Simulation summary

MACE-MPA-0+D3(BJ) (machine-learned potential) predicts that a 2D slab of TiZrI4 [Cm] (1-layer) has a formation enthalpy of -1.0 eV/atom.
PBEsol gives a Cl dopant on a Se site (Cl_Se) in a sheet of tin diselenide (1 in every 24 substituted) a ΔE_sub of -0.9 eV.
r2SCAN+SOC gives a neutral In antisite on the Sb site (In_Sb) (4-fold site) in InPd4Ca2Sb3 [P-4m2] (30-atom host supercell) an average DOS within approximately ±0.4 eV of the Fermi level of 0.462 states/eV per atom.
PBEsol predicts that a neutral As antisite on the Se site (As_Se) in a sheet of AsSeCl (36-atom host supercell) (remark: doubtful: the moment doesn't fit the electron count, so bands are partly filled on this k-mesh) has a net spin magnetic moment per cell of 0.511 μB and a maximum spin magnetic moment on a single atom of 0.034 μB.
GAM predicts that a neutral native Y interstitial (Y_i) in InAu2Y2 [P4/mbm] (30-atom supercell, elemental reference states) (remark: doubtful: it includes the strain energy of another functional's geometry) has an E_f of 1.1 eV.
r2SCAN+D4 gives the Ba4SSe3(11-20) surface [R-3m] (film 4.6 angstroms in thickness) an E_vac − E_VBM of 4.3 eV.
r²SCAN predicts that AuLaGe [P-6m2] has an average DOS within approximately ±0.4 eV of the Fermi level of 0.554 states/eV per atom.
MACE-MPA-0 (machine-learned potential) gives a neutral Ti antisite on the Co site (Ti_Co) (next to 10 Co and 2 Ti) in Co8Ti [I4/mmm] (titanium-rich, 27 atoms/cell) an E_f of -0.6 eV.